formula	symmetry	theory	result
NbVIr2Sn2	Pm	r²SCAN with spin–orbit coupling	spin splitting of the valence band 0.00 meV; CB spin splitting 0.00 meV
LiCu5Br6	P3m1	r²SCAN+rVV10	energy above the hull (EAH) 57 meV atom⁻¹; cohesive energy 3.13 eV atom⁻¹; mass per unit volume 5.06 g cm⁻³
Hf4SbAsP2	P-6m2	r2SCAN meta-GGA	5d orbital population per Hf atom (occupied states) 3.2; band center ε_5d − EF of occupied Hf states -3.34 eV; 5s orbital population per Sb atom (occupied states) 1.5; band center ε_5s − EF of occupied Sb states -10.07 eV; 5p orbital population per Sb atom (occupied states) 3.6; band center ε_5p − EF of occupied Sb states -3.27 eV
Pt3RhTe8	R-3m	r²SCAN+rVV10	interband contribution to ε2 at 0.5 eV 13; interband contribution to ε2 at 0.75 eV 16; interband contribution to ε2 at 1 eV 14; interband contribution to ε2 at 1.25 eV 19; interband contribution to ε2 at 1.5 eV 15; interband contribution to ε2 at 2 eV 21
PbMnPuO5	P-1	r²SCAN+U	EFG Vzz (Pb) -21.4 ×10²¹ V/m²; EFG asymmetry parameter η at the Pb site 0.41; EFG Vzz (Mn) 3.14 ×10²¹ V/m²; EFG asymmetry parameter η at the Mn site 0.77; Mn quadrupolar coupling constant CQ (absolute value) 25.1 MHz; highest-frequency Mn NQR line 6.89 MHz
(P3N5H5Cl4)(P2O2NCl4)	P-1	r²SCAN+rVV10	mean atoms-in-molecules (AIM) charge on P 3.44 e; mean atoms-in-molecules (AIM) charge on O -1.50 e; mean atoms-in-molecules (AIM) charge on N -1.97 e; mean atoms-in-molecules (AIM) charge on H 0.51 e; mean atoms-in-molecules (AIM) charge on Cl -0.62 e
KHf2(PO4)3	R-3c	r2SCAN meta-GGA	mean atoms-in-molecules (AIM) charge on K 0.90 e; mean atoms-in-molecules (AIM) charge on Hf 2.86 e; mean atoms-in-molecules (AIM) charge on P 3.92 e; mean atoms-in-molecules (AIM) charge on O -1.53 e
K2TaCl6	Fm-3m	r²SCAN+rVV10 shifted to the HSE06 gap	α_direct at λ = 589 nm 0.00 per μm; maximum theoretical PV efficiency for a 0.5-micrometer-thick absorber (direct absorption only) 9.6 %